First-principles data

At the RPBE level, Zr on Fe's site in bcc Fe (Im-3m) shows a site-projected magnetic moment at the solute, μ_solute of -0.4 Bohr magnetons and a ΔM_tot (defective minus pristine cell) of -3.4 Bohr magnetons.
According to RPBE, the point defect Cr(Co) in α-Co has a site-projected magnetic moment at the solute, μ_solute of -2.3 Bohr magnetons and a ΔM_tot (defective minus pristine cell) of -5.9 Bohr magnetons.
According to RPBE, Re on Au's site in Au (Fm-3m) has a site-projected magnetic moment at the solute, μ_solute of 1.8 Bohr magnetons and a ΔM_tot (defective minus pristine cell) of 2.2 Bohr magnetons.
According to GGA-PBEsol, the point defect Rh(Ni) in fcc Ni has a site-projected magnetic moment at the solute, μ_solute of 0.6 Bohr magnetons and a ΔM_tot (defective minus pristine cell) of 0.2 Bohr magnetons.
At the RPBE level, the Au(Ti)-V(Ti) associate in alpha-Ti (in the lowest form on its migration path) shows a site-projected magnetic moment at the solute, μ_solute of 0.0 Bohr magnetons and a ΔM_tot (defective minus pristine cell) of 0.0 Bohr magnetons.